DFT results

harmonic transition-state theory on rev-vdW-DF2 predicts that the dissociation of adsorbed Ti(NH3)I3 into adsorbed Ti(NH3)I2 and I on the N/Ti-terminated TiN(100) surface (remark: this method missed its lab check on barriers) has a log10 k_fwd (s⁻¹) at 200 °C of 6.8, a log10 k_fwd (s⁻¹) at 300 °C of 8.0, a log10 k_fwd (s⁻¹) at 400 °C of 8.8 and a log10(k_rev/s⁻¹) at 300 °C, per site at unit coverages of 12.3.

r2SCAN predicts that interstitial O in a-InGaZnO4 at a reduced density of 5.24 g/cm³ (where the defect of charge 0 is a peroxide species, each O coordinated to Ga and Zn, the first at 1.89 and 2.11 Å, the second at 1.93 and 2.18 Å, respectively) (remark: a learned potential made the glass; not checked against measurements, and a related check on crystals missed; the RPA puts such levels lower in energy; one site in one model) has a (0/2-) level's depth below the conduction band minimum of 0.96 eV.

binary-encounter-Bethe (BEB) theory on Hartree-Fock orbitals with an ωB97M-V threshold gives gaseous guan (name: the neutral radical of the N,N'-diisopropyl-2-dimethylamidoguanidinato ligand) (remark: not checked against measurements) an electron impact energy at maximum σ_ion of 79 eV.

HISS predicts that a near-interface O vacancy with both H and F added, for a-Al2O3 on a-InGaZnO4 (d_int = 0.2 Å (in a-InGaZnO4, from interface #1)) (remark: one site in one model; not checked against measurements) has a binding energy (positive if bound) relative to a free H atom and a free F atom (Fermi level at the CBM of amorphous InGaZnO4) of 7.56 eV.

RPBE ΔSCF on r2SCAN+rVV10 geometries predicts that a C atom (in C4H10AlO; bonded to H, O and 2 C) of reacted AlMe2(OiPr) (split into C4H10AlO (on Rh) and CH3 (on Rh)) on clean Rh(111) (adsorbed at an areal density of 1.01/nm²) (remark: not checked against measurements; other products may be lower) has a core-level C 1s binding-energy shift (relative to C bonded to H, O and 2 C in gaseous AlMe2(OiPr), after adding the adsorbate-free surface's work function) of -0.68 eV.

rev-vdW-DF2//r2SCAN+rVV10 gives the reaction Ni* + DME(g) → Ni(DME)* (DME = 1,2-dimethoxyethane) at a top Ni atom (originally bonded to 5 Cl) on NiCl2(10-14) (1.44 nm² surface cell) (remark: not checked against measurements) a ΔE_rxn for the ligand-uptake step of -0.95 eV.

PBE0-D3(BJ)//ωB97X-D3(BJ) predicts that the gas-phase DEA channel Rh(OAc) + e⁻ → Rh⁻ + OAc (remark: not checked against measurements; an atom's spin-orbit lowering may be too small) has a minimum energy thermochemically required for the reaction at 0 K of 2.47 eV.

r2SCAN gives the point defect C_{i} in TiSi (titanium monosilicide) (space group Pnma) (P_CH4 = P_H2 = 1 bar, solid solution only, compounds not considered) (remark: not checked against measurements) a log10 of the equilibrium concentration of dissolved C in atoms per host atom at 100 °C of -29.9, a log10 of the equilibrium concentration of dissolved C in atoms per host atom at 400 °C of -14.2 and a log10 of the equilibrium concentration of dissolved C in atoms per host atom at 800 °C of -6.7.

r2SCAN+rVV10 predicts that Ir5 cluster on W(110) (lowest-energy isomer identified, without surface reaction) (remark: this method missed its lab check) has a cluster binding energy per atom vs. separated adatoms on the surface (positive = bound) of 0.24 eV, a dissociation energy for loss of one atom as an isolated adatom of 0.41 eV, an energy per atom above the bulk-metal reference of -0.42 eV, an E_bind per atom, free-atom reference (positive = stable) of 8.00 eV and a splitting energy into 3-atom + 2-atom adsorbed clusters of 0.82 eV.

RPBE//rev-vdW-DF2 gives the reaction 5/2 [Al(N(CH3)2)3]2(g) + TaBr5(g) → Ta(s) + 5 Al(N(CH3)2)2Br(g) + 5 CH3NCH2(g) + 5/2 H2(g) (remark: this method missed its lab check, putting depositions too far uphill) a ΔE_elec of reaction of 6.15 eV, a Gibbs free energy of reaction at 200 °C and 1 bar partial pressure of each gas of -2.33 eV, a Gibbs free energy of reaction at 300 °C and 1 bar partial pressure of each gas of -3.88 eV and a Gibbs free energy of reaction at 400 °C and 1 bar partial pressure of each gas of -5.43 eV.

rev-vdW-DF2//PBE0-D3(BJ) predicts that the gas-phase reaction Al(CH3CH(CH2)CH3)3 → Al(CH3CH(CH2)CH3)2(CH3) + CH3CHCH2 (remark: the same calculation in ωB97M-V missed its lab check on main-group barriers) has an activation enthalpy at 298 K (one step) of 130.3 kJ/mol.

r2SCAN-D4//ωB97X-D3(BJ) gives the gas-phase dissociative ionization e⁻ + ZnMeCl → ZnCl + CH3⁺ + 2 e⁻ (remark: not checked against measurements) a minimum energy thermochemically required for the reaction at 0 K of 13.16 eV.

r2SCAN+rVV10 gives Ti single atom on suspended monolayer h-BN with a single V_N defect (remark: this method missed its lab check; a lower state that displaces an atom of the sheet isn't counted) a binding energy at the most stable site, relative to the free atom (positive = bound) of 2.79 eV, an energy of the Ti atom at its global minimum site, bulk Ti as reference of 2.09 eV and an energy at the global minimum site vs. adatom on the pristine sheet of -1.95 eV.

r2SCAN on HSE06 geometries gives Al on Si's site next to S on Si's site in diamond cubic Si (space group Fd-3m) (charge 0, spin 1/2, about Cs symmetry, nucleus: Si with 4 Si at 2.35 to 2.36 Å, 3.65 Å from the atom with the most spin, mean of 2 alike) (remark: the isotropic part lacks core polarization) a ²⁹Si Fermi contact term of -32.3 MHz and a ²⁹Si dipolar hyperfine coupling T (A∥ = a_iso + 2T) of -2.03 MHz.

rev-vdW-DF2 predicts that the surface reaction SiFI2* → SiI2* + F* on the Si-terminated PtSi(011) surface (axes b < a < c) (remark: this method missed its lab check) has an activation energy (Ea) relative to the adsorbed reactant state of 0.57 eV.

r2SCAN predicts that the symmetric [1-10] tilt boundary Σ19 (116) with Ti solute in its core in body-centred cubic Mo (with 1.63 solute atoms per square nanometre) (remark: this method missed its lab check) has a segregation energy at the most stable site, relative to the most stable site in bulk Mo (negative = bound) of -0.10 eV.